Computed values

* V2CoNi2Si4 in I4mm, no. 107, (100) face, 5.7 Å film: PBEsol mean density of states in a window of roughly ±0.2 eV centred on EF 0.660 states/eV per atom
* SrZn2In in R3m, no. 160, (11-20) face, 4.4 Å film: vdW-DF3-opt1 mean density of states in a window of roughly ±0.2 eV centred on EF 0.951 states/eV per atom
* MgNi5 in Cmmm, no. 65: WC mean density of states in a window of roughly ±0.2 eV centred on EF 1.297 states/eV per atom, spin polarization around the Fermi energy -65.30 %, max. atomic spin moment ms 0.441 μ_B
* Ti2ZnGe3 in Amm2, (010) surface, 9.1 Å film: PBEsol mean density of states in a window of roughly ±0.2 eV centred on EF 0.809 states/eV per atom
* Sc3As2Se in Immm, no. 71, (001) face, 11.5 Å film: PBEsol mean density of states in a window of roughly ±0.2 eV centred on EF 0.494 states/eV per atom
* W2RuNi, slab model of the (100) surface, about 8 Å thick ({110} on the underlying tetragonal axes), with Co for the outermost Ni: r2SCAN mean density of states in a window of roughly ±0.2 eV centred on EF 1.076 states/eV per atom
* Hf2TaSi2, slab model of the (100) surface, about 14 Å thick (on the ordered crystal's own axes), with Ti for the outermost Hf: HSE06 mean density of states in a window of roughly ±0.2 eV centred on EF 0.381 states/eV per atom, spin polarization around the Fermi energy 6.13 %, max. atomic spin moment ms 0.567 μ_B
* FeGa2Al6 in P-62m, no. 189, (10-10) face, 12.1 Å film: WC mean density of states in a window of roughly ±0.2 eV centred on EF 0.393 states/eV per atom, spin polarization around the Fermi energy 1.50 %, max. atomic spin moment ms 0.609 μ_B
* MgV2Rh3 in P4/mmm, no. 123: r2SCAN mean density of states in a window of roughly ±0.2 eV centred on EF 1.075 states/eV per atom
* VRuIrGa in F-43m: BEEF-vdW mean density of states in a window of roughly ±0.2 eV centred on EF 0.933 states/eV per atom, ⟨vF⟩ 1.528 10⁵ m/s, spin polarization around the Fermi energy 84.43 %, max. atomic spin moment ms 0.956 μ_B
* Ta2AuAl in P4mm, no. 99, (110) face, 8.0 Å film: PBEsol mean density of states in a window of roughly ±0.2 eV centred on EF 0.808 states/eV per atom
* VAl12 in Im-3, (001) surface, 3.8 Å film: r2SCAN mean density of states in a window of roughly ±0.2 eV centred on EF 0.386 states/eV per atom, max. atomic spin moment ms 2.491 μ_B
* LuNi in Pnma, no. 62, (010) face, 4.0 Å film: r2SCAN mean density of states in a window of roughly ±0.2 eV centred on EF 0.466 states/eV per atom
* Ta3W2Mo in P4/mmm, no. 123, (110) face, 4.5 Å film: r2SCAN mean density of states in a window of roughly ±0.2 eV centred on EF 1.232 states/eV per atom
* Ni5SnSe2 in I4/mmm, no. 139, nanosheet, 1 layer: LDA mean density of states in a window of roughly ±0.2 eV centred on EF 0.575 states/eV per atom
* Ti4Mo in P21/m, (010) surface, 6.5 Å film: r2SCAN mean density of states in a window of roughly ±0.2 eV centred on EF 1.717 states/eV per atom
* Nb5Se2 in I4/mmm, no. 139, nanosheet, 2 layers: rVV10 mean density of states in a window of roughly ±0.2 eV centred on EF 0.814 states/eV per atom
* Pd5Sn in C2/m, no. 12: HSE06 mean density of states in a window of roughly ±0.2 eV centred on EF 0.369 states/eV per atom
* NbW4S5Se5 in Cm, no. 8, nanosheet, 2 layers: rVV10 (remark: doubtful: the average over energy may be far from the value at the Fermi level itself, and can even change the other way) mean density of states in a window of roughly ±0.2 eV centred on EF 0.312 states/eV per atom
* TiTa5 in P2_1/m, no. 11, (010) face, 9.2 Å film: PBEsol mean density of states in a window of roughly ±0.2 eV centred on EF 1.455 states/eV per atom
* LaAu2AgAl2 in P-3m1, no. 164: HISS mean density of states in a window of roughly ±0.2 eV centred on EF 0.395 states/eV per atom
* Zr2ZnN in Cmcm, no. 63, (001) face, 8.8 Å film: PBEsol mean density of states in a window of roughly ±0.2 eV centred on EF 0.652 states/eV per atom
* Rh3Ga in Pm-3m, no. 221: LDA mean density of states in a window of roughly ±0.2 eV centred on EF 1.102 states/eV per atom, ⟨vF⟩ 3.033 10⁵ m/s, Voigt–Reuss–Hill shear modulus 64.62 GPa, aggregate Young's modulus Y (VRH) 179.2 GPa, elastic modulus C11 296.8 GPa, elastic modulus C12 247.7 GPa
* LaYIrGa, slab model of the (010) surface, about 10 Å thick (on the ordered crystal's own axes), with In for the outermost Ga: HSE06 mean density of states in a window of roughly ±0.2 eV centred on EF 0.556 states/eV per atom
* MgYAu2 in P63/mmc, (10-10) surface, 12.0 Å film: PBEsol (remark: doubtful) mean density of states in a window of roughly ±0.2 eV centred on EF 0.563 states/eV per atom
* In2Cu2Sn in C2/c, no. 15: r2SCAN mean density of states in a window of roughly ±0.2 eV centred on EF 0.323 states/eV per atom, Voigt–Reuss–Hill shear modulus 30.00 GPa, aggregate Young's modulus Y (VRH) 78.85 GPa, ν (Hill average) 0.314, longitudinal sound velocity vl (polycrystalline) 3.761 km s⁻¹, vt (polycrystal) 1.957 km s⁻¹
* HfTaAu in P4/nmm, (100) surface, 8.6 Å film: optB88-vdW mean density of states in a window of roughly ±0.2 eV centred on EF 0.822 states/eV per atom
* MgLa3Al in Cmcm, no. 63, (001) face, 10.9 Å film: r2SCAN+D3(BJ)+SOC mean density of states in a window of roughly ±0.2 eV centred on EF 0.923 states/eV per atom
* Y6RuSb2 in P-62m, no. 189, (10-10) face, 21.1 Å film: r2SCAN mean density of states in a window of roughly ±0.2 eV centred on EF 0.902 states/eV per atom
* Y2Pt4InGa in P-3m1, (10-10) surface, 7.7 Å film: HSE06 (remark: doubtful) mean density of states in a window of roughly ±0.2 eV centred on EF 0.372 states/eV per atom
* InSn3 in P-6m2, no. 187: PBEsol mean density of states in a window of roughly ±0.2 eV centred on EF 0.488 states/eV per atom, ⟨vF⟩ 10.60 10⁵ m/s
* CoPt3, slab model of the (111) surface, about 11 Å thick, with Fe for the outermost Co: HSE03 mean density of states in a window of roughly ±0.2 eV centred on EF 0.560 states/eV per atom, spin polarization around the Fermi energy -2.85 %, max. atomic spin moment ms 3.765 μ_B